short-circuited W(001)/Hf0.5Zr0.5O2(001)/W(001) capacitor with the film in the ferroelectric Pca2_1 phase, sharp-interface monodomain model, 8 cation planes, ordered alloy supercell, W (bcc, Im-3m) strained to the film's in-plane cell, cubic fluorite reference for P
functional: RPBE on r2SCAN+rVV10 geometries
remark: the same calculation in r2SCAN+rVV10 missed its lab check; the electrode is strained by up to 5.2%; includes any change in the interface's bonding
change in electron barrier height on polarisation reversal (pointing away from the electrode minus towards it): -0.30 eV